formula, symmetry, case, method, remark, result
splitting of chemisorbed CF₃CCHC(CF₃)O into adsorbed CF₃CCHC(CF₂)O and a fluorine adatom on Al-terminated θ-CuAl₂(001), -, -, RPBE//rev-vdW-DF2, the surface itself rearranges, transition-state energy relative to the adsorbed reactant 0.37 eV
monoclinic HfO2, P21/c, "Ti on Hf's site, charge -2, spin 1, about C1 symmetry, nucleus: Ti with 7 O at 2.14 to 2.34 Å, part of the defect and with the most spin", r2SCAN on HSE06 geometries, -, atomic spin population (Voronoi partitioning) 1.516 electrons
IrF₂⁻ formation through loss of neutral NH₂ in DEA to gaseous IrF₂(NH₂), -, -, r2SCAN-D4//ωB97X-D3(BJ), not checked against measurements, minimum energy thermochemically required for the reaction at 0 K 0.14 eV
SiC, P6₃mc, "4H, (101̄1)[1̄21̄0] shear, all other stress components relaxed", HSE06 on r2SCAN geometries, on a coarse k-mesh that may miss the band edges, band gap at the r2SCAN maximum stress 0.00 eV
pseudomorphic Zn overlayer on Os(0001), -, -, r2SCAN+rVV10, this method missed its lab check on wetting, "per-atom energy of deposited monolayer 1 relative to the unstrained bulk metal (negative if the film wets the substrate) -0.85 eV; ΔEf (ML 2) per atom vs. unstrained bulk metal -0.15 eV; ΔEf (ML 3) per atom vs. unstrained bulk metal -0.06 eV; surface energy change Δγ at 1 ML, with the film metal referenced to its bulk -2.11 J/m^2; cohesive energy per atom of the first monolayer on the substrate, including film–substrate bonding, vs. free atoms (positive = bound) 2.54 eV; first-monolayer subsurface energy relative to the surface overlayer, per atom (negative if burial is favoured) 1.29 eV"
pristine rhodium (111) substrate, -, "surface Rh atom (bonded to 9 Rh, and to S of the adsorbate; 0.1 Å above the adsorbate-free surface's top heavy atom; one of 3 alike) beside reacted SOCl2 (split into OS (on Rh) and 2 × Cl (on Rh)), adsorbed at a surface density of 1.01 × 10¹⁴ per cm²", r2SCAN ΔSCF on r2SCAN+rVV10 geometries, other products may be lower, "Fermi-referenced Rh 3d5/2 XPS binding energy calibrated to a single measured peak 307.03 eV; EB(Rh 3d5/2) − EB(substrate Rh 3d5/2) -0.19 eV; Rh 3d5/2 core-level shift excluding final-state screening, relative to the same line of the substrate -0.41 eV; ΔBE_final(Rh 3d5/2) vs. substrate peak 0.22 eV"
solid La(diglyme)(hfac)3, -, "molecular crystal, P21/c, Z = 4 per primitive cell, hypothetical packing taken from the Pr analogue, ordered model of a disordered structure", rev-vdW-DF2, this method missed its lab check on differences between like compounds; this functional's sublimation energies depend on the pseudopotentials, "static-lattice sublimation energy 157.5 kJ/mol; ΔH_subl at 298 K (est., static energy less 2RT) 152.5 kJ/mol; intermolecular cohesive energy (molecules fixed in their crystal conformation) 173.2 kJ/mol; conformational energy change from the in-crystal to the relaxed gas-phase geometry -15.7 kJ/mol"
zinc-blende InP, F4̄3m, In-site Li (Li_{In}), r2SCAN+rVV10, -, Bader charge on Li for defect charge state q = -2 0.85 e